According to PBEsol, a W atom occupying a Ta lattice site in TaTi7C4 (R3m, No. 160) (substitution level 1/4) has a D(E) averaged from about 0.4 eV below to about 0.4 eV above E_F of 0.587 states/eV per atom.
At the PBEsol level, AlIr2HfSr (I-4m2, No. 119) shows a D(E) averaged from about 0.4 eV below to about 0.4 eV above E_F of 0.501 states/eV per atom.
According to r2SCAN, a neutral Sc-site vacancy (10-fold site) in Sc3Si5 (P1, No. 1) (supercell size: 32 atoms) has a D(E) averaged from about 0.4 eV below to about 0.4 eV above E_F of 0.335 states/eV per atom.
At the r2SCAN+rVV10 level, a S atom occupying a N lattice site (3-fold site) in h-ditungsten trinitride (substitution level 1/24) shows a D(E) averaged from about 0.4 eV below to about 0.4 eV above E_F of 0.315 states/eV per atom.
At the HSEsol level, a Na atom occupying a Sb lattice site in enargite-type Cu3SbS4 (substitution level 1/4) shows a D(E) averaged from about 0.4 eV below to about 0.4 eV above E_F of 0.339 states/eV per atom.
At the OFR2 level, a Fe atom occupying a Mo lattice site in Al2Mo3C (P4132, No. 213) (substitution level 1/12) shows a D(E) averaged from about 0.4 eV below to about 0.4 eV above E_F of 0.629 states/eV per atom, a spin polarization near the Fermi level of -3.37 %, a cell spin magnetic moment of 2.755 μ_B and a maximum atom-resolved spin moment of 2.237 μ_B.
At the r2SCAN level, Pd6Ca2Sb3 (P31m, No. 157) shows a D(E) averaged from about 0.4 eV below to about 0.4 eV above E_F of 0.350 states/eV per atom.
According to HSE06, a Hf atom occupying a Ta lattice site (next to 8 W) in IrW3Ta4 (Pmmm, No. 47) (6.25% Hf doping) has a D(E) averaged from about 0.4 eV below to about 0.4 eV above E_F of 0.438 states/eV per atom.
At the r2SCAN+SOC level, WTa4Se10 (Cm, No. 8) shows a D(E) averaged from about 0.4 eV below to about 0.4 eV above E_F of 0.406 states/eV per atom.
According to r2SCAN, a neutral H interstitial in In3AlSb4 (P-1) (32-atom cell) has a D(E) averaged from about 0.4 eV below to about 0.4 eV above E_F of 0.504 states/eV per atom.
At the PBEsol level, a Ga atom occupying a Si lattice site (site 2 of 3) in Ni2MoSi3 (R3m, No. 160) (substitution level 1/12) shows a D(E) averaged from about 0.4 eV below to about 0.4 eV above E_F of 0.475 states/eV per atom.
At the vdW-DF3-opt2 level, TaZr2Ba3O9 (P-3m1, No. 164) shows a D(E) averaged from about 0.4 eV below to about 0.4 eV above E_F of 0.186 states/eV per atom.